Calculated properties

CuZn2GaTe4 (I-42m, No. 121), valence-band holes by HSE06 with spin–orbit coupling => Seebeck coefficient at 600 K and a carrier concentration of 1e+18 cm⁻³ 537 μV K⁻¹, Seebeck coefficient at 600 K and a carrier concentration of 1e+19 cm⁻³ 341 μV K⁻¹, Seebeck coefficient at 600 K and a carrier concentration of 1e+20 cm⁻³ 162 μV K⁻¹, Seebeck coefficient at 600 K and a carrier concentration of 1e+21 cm⁻³ 56 μV K⁻¹
AgRh(PO4)2 (P-1, No. 2) by r2SCAN meta-GGA => ⟨ω_ph⟩ 463 1/cm, Debye temperature from the mean lattice vibrational frequency 889 K, widest gap in the phonon density of states 159 1/cm, zero-point energy correction 86.2 meV atom⁻¹, gravimetric heat capacity at constant volume (298 K) 0.500 J g⁻¹ K⁻¹
BaHgS2 (Pmc2_1, No. 26) by r2SCAN meta-GGA (remark: signs depend on the cell's orientation) => SHG coefficient d33 -21.5 pm/V, SHG coefficient d32 -8.64 pm/V, SHG coefficient d31 -5.51 pm/V
Cu4In3AlSe8 (P1), electrons by HSE06 with spin–orbit coupling => Seebeck coefficient at 300 K and a carrier concentration of 1e+18 cm⁻³ -216 μV K⁻¹, Seebeck coefficient at 300 K and a carrier concentration of 1e+19 cm⁻³ -73 μV K⁻¹, Seebeck coefficient at 300 K and a carrier concentration of 1e+20 cm⁻³ -22 μV K⁻¹
Ba5SeS4 (Immm, No. 71) by r2SCAN+rVV10 => enthalpy of formation -2.43 eV/atom
BaGeTeO6 (P-6c2, No. 188) by r2SCAN meta-GGA => Ba c-axis RMS displacement at 298 K 0.075 angstrom, root-mean-square displacement of barium perpendicular to the c axis at 298 K 0.090 angstrom, Ge c-axis RMS displacement at 298 K 0.082 angstrom, root-mean-square displacement of germanium perpendicular to the c axis at 298 K 0.063 angstrom, Te c-axis RMS displacement at 298 K 0.076 angstrom, root-mean-square displacement of tellurium perpendicular to the c axis at 298 K 0.060 angstrom
zircon-type EuCrO4, at 300 K by r2SCAN meta-GGA => lattice component of thermal conductivity (κ_l) 6.0 W m-1 K-1, isotopically pure lattice thermal conductivity 6.1 W m-1 K-1, lattice thermal conductivity at a grain size of 100 nm 4.0 W m-1 K-1, lattice thermal diffusivity (D_lat) 2.7 mm²/s, volumetric specific heat at constant volume 2.22 MJ/(m³ K), heat-capacity-weighted anharmonic phonon linewidth as a percentage of frequency 2.7
SrMg3TiN4 (Cm, No. 8) by r2SCAN meta-GGA => RMS atomic displacement (Ti, a axis, 298 K) 0.059 angstrom, square root of the b-axis mean-square displacement of Ti at 298 K 0.058 angstrom, Ti c-axis RMS displacement at 298 K 0.062 angstrom, RMS atomic displacement (N, a axis, 298 K) 0.077 angstrom, square root of the b-axis mean-square displacement of N at 298 K 0.072 angstrom, N c-axis RMS displacement at 298 K 0.078 angstrom
LaGeS3 (P21/c) by r2SCAN meta-GGA => square root of the per-axis mean-square displacement (MSD) of La at 298 K 0.103 angstrom, square root of the per-axis mean-square displacement (MSD) of Ge at 298 K 0.097 angstrom, square root of the per-axis mean-square displacement (MSD) of S at 298 K 0.110 angstrom
ramsdellite manganese dioxide (Pnma, No. 62) by r2SCAN+U => RMS atomic displacement (Mn, a axis, 298 K) 0.051 angstrom, square root of the b-axis mean-square displacement of Mn at 298 K 0.048 angstrom, Mn c-axis RMS displacement at 298 K 0.061 angstrom, RMS atomic displacement (O, a axis, 298 K) 0.067 angstrom, square root of the b-axis mean-square displacement of O at 298 K 0.060 angstrom, O c-axis RMS displacement at 298 K 0.072 angstrom
NiAs-type scandium monotelluride by PBEsol with spin–orbit coupling => temperature coefficient of resistivity at 300 K 0.36 % per K, electrical resistivity at 77 K 8.0 μΩ-cm, resistivity of a 8 nm nanowire along the most favorable of the three axes at 300 K 47 μΩ-cm, current-weighted MFP at 300 K 4.1 nm, Drude scattering time τ at 300 K 10 fs, κ_e (Wiedemann–Franz, 300 K) 16 W m-1 K-1
Sr3P2S8 (R-3c, No. 167) by r2SCAN+rVV10 => gravimetric heat capacity at constant volume (298 K) 0.486 J g⁻¹ K⁻¹